Crystal & Symmetry & System & Theory & Remark & Principal ²⁹Si hyperfine value (smallest in size) [MHz] & Principal ²⁹Si hyperfine value (middle in size) [MHz] & Principal ²⁹Si hyperfine value (largest in size) [MHz] \\
\hline
4H-SiC & #186 & substitutional phosphorus impurity at the silicon site complexed with a substitutional vanadium impurity at the silicon site, 4H polytype, charge 0, spin 1, on the quasi-cubic site of Si and the quasi-cubic site of Si, about C1 symmetry, nucleus: Si with 4 C at 1.85 to 1.90 Å, 3.09 Å from the atom with the most spin & HSE06 & the isotropic part lacks core polarization & -14.1 & -14.2 & -17.4 \\
diamond cubic Si & - & selenium–hydrogen defect pair (Se$_{\mathrm{Si}}$–H$_{\mathrm{i}}$), charge 0, spin 1/2, about C3v symmetry, nucleus: Si with 1 H at 1.53 Å and 3 Si at 2.33 Å, 4.59 Å from the atom with the most spin & HSE06 & the cell is far too small for this state; the isotropic part lacks core polarization & -32.2 & -32.2 & -32.3 \\